| Compound | Symmetry | Case | Theory | Remark | Result |
|---|---|---|---|---|---|
| Cd3Zn3S4Se2 | P-4m2 | neutral Zn vacancy (next to 4 S), 24-atom cell | r²SCAN | doubtful: the moment doesn't fit the electron count, so bands are partly filled on this k-mesh | total spin moment m_s of the cell 1.597 μB; largest on-site spin moment 0.240 μB |
| CsGdTe₄ | No. 125 | neutral Gd vacancy, 24-atom cell | GGA-PBEsol | doubtful | total spin moment m_s of the cell 20.89 μB; largest on-site spin moment 6.984 μB |
| Co₃AgCu₃ | No. 186 | Mn substitutional on Cu (site 1 of 3), 5.56% Mn | TM | doubtful: differences from other cells or methods may come from unequal k-meshes, smearings or other settings | total spin moment m_s of the cell 33.8 μB |
| beta′-MoO₃ | - | Co substitutional on Mo (site 1 of 2), 1 in 8 | r²SCAN+rVV10 | - | total spin moment m_s of the cell 3 μB; largest on-site spin moment 1.307 μB |
| NbCrPt₆ | No. 123 | neutral Nb vacancy, 32-atom cell | GGA-PBEsol | doubtful | total spin moment m_s of the cell 11.54 μB |
| WMo₄S₈Se₂ | No. 8 | Sc substitutional on Mo (site 3 of 4), 1 in 12 | r²SCAN+D3(BJ) | doubtful | total spin moment m_s of the cell 0.200 μB; largest on-site spin moment 0.046 μB |
| KCu2BiCl6 | P-1 | neutral Cu vacancy, 30-atom cell | PBEsol+D3 | - | total spin moment m_s of the cell 1 μB; largest on-site spin moment 0.164 μB |
| rock-salt PbSe | Fm-3m | Ni substituting for Pb, 1 in 16 | r²SCAN+rVV10 | - | total spin moment m_s of the cell 2 μB; largest on-site spin moment 1.433 μB |
| SiC | No. 156 | Rh substitutional on Si (site 5 of 5), 1 in 20 | GGA-PBEsol | doubtful | total spin moment m_s of the cell 0.260 μB; largest on-site spin moment 0.097 μB |
| KTcCl3 | Cc | neutral Tc interstitial, 40-atom cell | GGA-PBEsol | - | total spin moment m_s of the cell 1 μB; largest on-site spin moment 0.551 μB |
| Cs₃RbCd₂Pb₂ | No. 6 | Al substitutional on Pb (8-fold site), 1 in 8 | r²SCAN | - | total spin moment m_s of the cell 1 μB; largest on-site spin moment 0.156 μB |
| beta-ZnP₂ | - | Pd substitutional on P (site 1 of 4), 1 in 32 | r²SCAN | - | total spin moment m_s of the cell 1 μB; largest on-site spin moment 0.198 μB |
| Al₂S₃ | No. 12 | neutral Al on the S site (site 3 of 3), 60-atom cell | AM05 | - | total spin moment m_s of the cell 1.005 μB; largest on-site spin moment 0.086 μB |
| TeBr₄ | No. 2 | neutral Li in an interstitial position, 30-atom cell | PBEsol+D3(BJ) | - | total spin moment m_s of the cell 1 μB; largest on-site spin moment 0.279 μB |
| SnGe₂SiSe₈ | No. 3 | Sb substitutional on Se (next to 1 Si and 1 Sn), 1 in 16 | r²SCAN | - | total spin moment m_s of the cell 1 μB; largest on-site spin moment 0.342 μB |
| CdInGaO₄ | No. 8 | Cu substitutional on Cd, 1 in 4 | PBEsol+D3(BJ) | - | total spin moment m_s of the cell 1.059 μB; largest on-site spin moment 0.603 μB |
| NaLiS | No. 129 | Pb substitutional on Na, 12.5% Pb | r²SCAN | - | total spin moment m_s of the cell 1 μB; largest on-site spin moment 0.313 μB |
| CaAs2 | Pnma | Ge substituting for As (7-fold site), 1 in 16 | GGA-PBEsol | doubtful | total spin moment m_s of the cell 0.403 μB; largest on-site spin moment 0.049 μB |
| Ga3Al5As4Sb4 | P1 | Ti substituting for Al (site 1 of 5), 1 in 10 | r²SCAN | doubtful: the cell isn't fully relaxed | total spin moment m_s of the cell 0.833 μB; largest on-site spin moment 0.743 μB |
| InAsS₃ | No. 62 | Si substitutional on As, 1 in 8 | rVV10 | doubtful | total spin moment m_s of the cell 0.261 μB; largest on-site spin moment 0.026 μB |
| MgCdZn₂O₄ | No. 160 | neutral Cd vacancy, 32-atom cell | r²SCAN | - | total spin moment m_s of the cell 1.985 μB; largest on-site spin moment 0.503 μB |
| Mg₂BeCdS₄ | No. 160 | In substitutional on Cd (site 1 of 2), 1 in 6 | GGA-PBEsol | doubtful: the moment doesn't fit the electron count, so bands are partly filled on this k-mesh | total spin moment m_s of the cell 0.778 μB; largest on-site spin moment 0.168 μB |
| Zn₆S₂Se₃Te | No. 115 | neutral Zn vacancy (site 3 of 3), 24-atom cell | EV93 | doubtful: the moment doesn't fit the electron count, so bands are partly filled on this k-mesh | total spin moment m_s of the cell 0.724 μB; largest on-site spin moment 0.263 μB |
| CuTa₂O₆ | No. 44 | Nb substitutional on Ta, 1 in 8 | vdW-DF2 | - | total spin moment m_s of the cell 3.998 μB; largest on-site spin moment 0.574 μB |